Computed values

r²SCAN gives TlBa2RuO6 (thallium barium ruthenium oxide) (C2/m) a nearest-neighbour Ru–O distance of 1.96 Å, a nearest-neighbour Tl–O distance of 2.23 Å and a nearest-neighbour Ba–O distance of 2.71 Å.
r²SCAN gives the Ag-Zn compound Ag3Zn7 (C2/m) a nearest-neighbour Ag–Zn distance of 2.71 Å.
r2SCAN+rVV10 gives TbSb3S6 (P21/m) a nearest-neighbour Sb–S distance of 2.45 Å and a nearest-neighbour Tb–S distance of 2.80 Å.
r²SCAN predicts that BaBeF4 (barium beryllium fluoride) (Pnma) has a nearest-neighbour Be–F distance of 1.53 Å and a nearest-neighbour Ba–F distance of 2.68 Å.
r²SCAN predicts that the Ag-Zn-Ga compound Ag2Zn5Ga4 (C2/m) has a minimum Zn–Zn interatomic distance of 2.59 Å, a nearest-neighbour Ag–Zn distance of 2.60 Å and a nearest-neighbour Zn–Ga distance of 2.66 Å.
r2SCAN+rVV10 gives Ba4Sb2SiSe11 (Cmc21) a nearest-neighbour Si–Se distance of 2.25 Å, a minimum Se–Se interatomic distance of 2.38 Å, a nearest-neighbour Sb–Se distance of 2.55 Å and a nearest-neighbour Ba–Se distance of 3.31 Å.
r²SCAN predicts that RaFe2S3 (radium iron sulfide) (Amm2) has a nearest-neighbour Fe–S distance of 2.27 Å and a nearest-neighbour Ra–S distance of 3.38 Å.
r²SCAN gives Zr2BS (P63/mmc) a nearest-neighbour Zr–B distance of 2.41 Å and a nearest-neighbour Zr–S distance of 2.71 Å.
r²SCAN gives the Ba-Sr-Ca compound Ba2Sr7Ca3 (P2/m) a nearest-neighbour Sr–Ca distance of 4.00 Å, a minimum Sr–Sr interatomic distance of 4.03 Å, a minimum Ba–Ba interatomic distance of 4.20 Å and a minimum Ca–Ca interatomic distance of 4.20 Å.
r²SCAN predicts that TaGa (Cmcm) has a minimum Ga–Ga interatomic distance of 2.42 Å and a nearest-neighbour Ta–Ga distance of 2.61 Å.
r²SCAN predicts that Na2CeCu2Se4 (sodium cerium copper selenide) (C2/m) has a nearest-neighbour Cu–Se distance of 2.44 Å, a nearest-neighbour Ce–Se distance of 2.86 Å and a nearest-neighbour Na–Se distance of 3.01 Å.
r2SCAN+rVV10 gives CsLiPuTe3 (Cmcm) a nearest-neighbour Li–Te distance of 2.74 Å, a nearest-neighbour Pu–Te distance of 3.06 Å and a nearest-neighbour Cs–Te distance of 3.81 Å.